Simulation summary

Task: estimate the SevenNet-l3i5 (machine-learned potential) result for a neutral S-on-Ga antisite in a sheet of GaS (36-atom cell, Ga-rich).
Answer: formation energy 3.98 eV

Q: What does PBE+D3(BJ) give for a neutral missing Se atom (site 4 of 4) in WSSe [Pm, monoclinic] (24 atoms per supercell, pure elements as reference)?
A: The formation energy is 2.95 eV.

Task: estimate the DFT-PBEsol result for neutral interstitial N in VMoN2 [P-6m2, hexagonal] (32 atoms per supercell, pure elements as reference).
Answer: formation energy 3.07 eV

Task: estimate the PBE+D3(BJ) result for a neutral missing C atom in Al2CTe [R3m, rhombohedral] (28 atoms per supercell, pure elements as reference) (remark: doubtful).
Answer: formation energy 0.93 eV

Task: estimate the SevenNet-0 (machine-learned potential) result for a neutral In-on-As antisite (site 3 of 3) in In5P2As3 [Cm, monoclinic] (30 atoms per supercell, pure elements as reference).
Answer: formation energy 1.34 eV

Task: estimate the EAM (force field) result for a neutral Ag vacancy (site 2 of 2) in silver [C2/m, monoclinic] (27 atoms per supercell, pure elements as reference).
Answer: formation energy 0.97 eV

Task: estimate the DFT-PBE result for a neutral Zr-on-Ti antisite in Pb3ZrTi2O9 [Cmm2, orthorhombic] (30 atoms per supercell, pure elements as reference).
Answer: formation energy -0.54 eV

Q: What does PET-OMAD-S (machine-learned potential) give for a neutral Ga-on-Pt antisite in BaPtZnGa [R3m, rhombohedral] (32 atoms per supercell, pure elements as reference)?
A: The formation energy is 1.13 eV.

Task: estimate the MACE-MPA-0+D3(BJ) (machine-learned potential) result for a neutral missing N atom (site 1 of 8) in SnGeSi4N8 [Pm, monoclinic] (28 atoms per supercell, pure elements as reference).
Answer: formation energy 2.02 eV

Task: estimate the PBE+D3(BJ) result for a neutral S vacancy (site 4 of 5) in Mo4S5Se3 [P3m1] (36-atom cell, from the pure elements).
Answer: formation energy 3.36 eV

Task: estimate the PET-OMat-S (machine-learned potential) result for a neutral missing Zn atom in zinc silicon nitride [P3m1, trigonal] (36 atoms per supercell, pure elements as reference).
Answer: formation energy 3.35 eV

Q: What does DFT (LDA) give for a neutral missing Cl atom in Na3ClI2 [P-3m1, trigonal] (24 atoms per supercell, pure elements as reference) (remark: doubtful: it includes the strain energy of another functional's geometry)?
A: The formation energy is 4.93 eV.

Q: What does optB88-vdW give for a neutral Se-on-W antisite in NbWS2Se2 [P-6m2, hexagonal] (24 atoms per supercell, pure elements as reference) (remark: doubtful: it includes the strain energy of another functional's geometry)?
A: The formation energy is 5.89 eV.

Task: estimate the DFT-PBEsol result for a neutral missing O atom (5-fold site) in NaMgBO3 [C2/c, monoclinic] (36 atoms per supercell, pure elements as reference).
Answer: formation energy 6.38 eV

Task: estimate the DFT-PBE result for a neutral Ge-on-Si antisite in Ge5Si [P63mc] (48-atom cell, Ge-rich).
Answer: formation energy 0.18 eV

Task: estimate the PET-OMat-S (machine-learned potential) result for a neutral missing Al atom in AlB3P2As2 [R3m, rhombohedral] (32 atoms per supercell, pure elements as reference).
Answer: formation energy 1.69 eV

Q: What does DFT-PBEsol give for a neutral Co vacancy in CoAl2 [P-3m1] (27-atom cell, Al-rich)?
A: The formation energy is 1.05 eV.

Task: estimate the SevenNet-0 (machine-learned potential) result for a neutral missing Sr atom (6-fold site) in alpha-Sr3P2O8 (52 atoms per supercell, pure elements as reference).
Answer: formation energy 9.31 eV

Task: estimate the PET-OMat-S (machine-learned potential) result for neutral interstitial Fe in iron [Fm-3m, cubic] (27 atoms per supercell, pure elements as reference).
Answer: formation energy 5.04 eV

Q: What does PET-OMat-S (machine-learned potential) give for a neutral Sb-on-Li antisite in LiSb [P4/mmm, tetragonal] (in the lithium-rich limit, using a cell of 32 atoms)?
A: The formation energy is 2.70 eV.

Task: estimate the DFT-r2SCAN result for neutral interstitial Si in SrAg2Si2 [I4/mmm, tetragonal] (25 atoms per supercell, pure elements as reference).
Answer: formation energy 2.86 eV

Q: What does PET-MAD-S 1.6 (machine-learned potential) give for a neutral H interstitial in fcc Ir [Fm-3m] (36-atom cell, from the pure elements)?
A: The formation energy is 1.09 eV.

Q: What does DFT-PBE give for neutral interstitial H in nickel oxide [R-3m, rhombohedral] (in the oxygen-rich limit, using a cell of 28 atoms) (remark: doubtful: it includes the strain energy of another functional's geometry)?
A: The formation energy is 2.00 eV.

Q: What does DFT-PBEsol give for a neutral O vacancy (site 2 of 3) in Na14Mn2O9 [P-3] (25-atom cell, from the pure elements)?
A: The formation energy is 4.59 eV.

Task: estimate the PBE+D3 result for a neutral missing Ga atom in gallium phosphide [I-4m2, tetragonal] (+1.2% biaxial (001) strain, 32-atom supercell, P-rich conditions) (remark: doubtful: it includes the strain energy of another functional's geometry).
Answer: formation energy 3.67 eV

Task: estimate the DFT-PBE result for a neutral missing S atom (site 2 of 3) in Hg5S3Te2 [Cm, monoclinic] (30 atoms per supercell, pure elements as reference).
Answer: formation energy 0.83 eV

Task: estimate the revPBE result for a neutral Ga-on-Sc antisite in ScGaAl2O6 [R3, rhombohedral] (40 atoms per supercell, pure elements as reference) (remark: doubtful: it includes the strain energy of another functional's geometry).
Answer: formation energy 3.93 eV

Q: What does r²SCAN+D3(BJ) give for a neutral Ta-on-Mo antisite (site 1 of 2) in TaWMo2S8 [P3m1, trigonal] (36 atoms per supercell, pure elements as reference)?
A: The formation energy is -0.61 eV.

Task: estimate the SevenNet-0 (machine-learned potential) result for a neutral Sb-on-In antisite in CuPt-ordered InGaSb2 (28 atoms per supercell, pure elements as reference).
Answer: formation energy 0.67 eV

Q: What does DFT-r2SCAN give for a neutral missing O atom (site 2 of 2) in Na2CdSiO4 [C2221, orthorhombic] (32 atoms per supercell, pure elements as reference)?
A: The formation energy is 4.71 eV.

Q: What does r²SCAN+rVV10 give for a neutral missing Al atom (site 3 of 3) in Na7Al3O8 [P-1, triclinic] (36 atoms per supercell, pure elements as reference)?
A: The formation energy is 12.22 eV.

Task: estimate the DFT-PBEsol result for neutral interstitial Ge in Ge2SSe [Cm, monoclinic] (36 atoms per supercell, pure elements as reference).
Answer: formation energy 2.19 eV